{"compound": "YPt2Zn3", "space_group": "Cmmm, #65", "method": "WC", "calculated energy gap [eV]": 0.00}